Simulation summary

| Compound | Symmetry | System | Method | Remark | Result | measured |
|---|---|---|---|---|---|---|
| Sc2Ge2Te5 | P3m1 | P3m1 order with 29% unlike pairs | DFT (LDA) | - | density of states within about 0.4 eV of the Fermi level 0.420 states/eV per atom | - |
| S₇SeSnW₃ | P3m1 | - | DFT (LDA) | - | density of states within about 0.4 eV of the Fermi level 0.092 states/eV per atom | - |
| C₂SiTi | R3m | (0001) in-plane biaxial strain of -2% | DFT (PBEsol) | without LO-TO splitting | top optical phonon 770 cm⁻¹ | - |
| Pb2HfSnO6 | P4/mmm | - | HSE06@PBE | - | calculated smallest direct gap 3.586 eV | - |
| wurtzite GaN | P6₃mc | - | GFN1-xTB (tight binding) | - | bulk modulus 98 GPa | bulk modulus 180 GPa |
| GeHfO₆Zn₂ | R3 | - | PBE0@PBE | - | calculated smallest direct gap 5.725 eV | - |
| Ga4PAsSb2 | Pm | -1.2% uniaxial strain along [100] | DFT (PBEsol) | - | calculated smallest direct gap 0.173 eV | - |
| Mg₂SSe | P-4m2 | - | r2SCAN+D3(BJ) | - | shear modulus (Hill average) 19.28 GPa; Young's modulus (Hill average) 52.03 GPa; elastic constant C11 90.91 GPa; elastic constant C12 32.24 GPa; elastic constant C13 50.67 GPa | - |
| N₆Nb₂TaV₃ | Pm | - | DFT (PBEsol) | - | lattice constant a 5.620 Å; lattice constant b 2.844 Å; lattice constant c 7.367 Å; density 8.717 g/cm³; mean distance to the nearest neighbour 2.098 Å; β of the conventional cell 102.4 ° | - |
| CsCl-type CuTi | - | starting prototype: CsCl | rSCAN | - | density of states within about 0.2 eV of the Fermi level 1.910 states/eV per atom; mean Fermi velocity 1.940 10⁵ m/s | - |
| Mg3F2Br4 | I4/mmm | - | DFT (LDA) | - | volume 24.7 Å³ per atom | - |
| BaMn₂O₈P₂ | P-3 | - | DFT (r2SCAN) | - | net moment 0.00 μB per atom | - |
| Ge₂TaZr | Pmm2 | pressure: 5 GPa | MS2 | - | density of states within about 0.2 eV of the Fermi level 0.439 states/eV per atom | - |
| B₂CoFe₂Pt | Fmm2 | - | DFT (LDA) | - | density 11.55 g/cm³; mean distance to the nearest neighbour 2.148 Å; lattice constant a 4.321 Å; lattice constant b 7.092 Å; lattice constant c 7.270 Å; mean distance from the Pt site to its 15 nearest neighbours 2.521 Å | - |
| Cu2CdZn2O5 | R3m | - | r2SCAN+rVV10 | - | density of states within about 0.2 eV of the Fermi level 0.593 states/eV per atom | - |
| Al₂SeTe | P6₃mc | - | HSE06@PBE | - | calculated smallest direct gap 2.020 eV | - |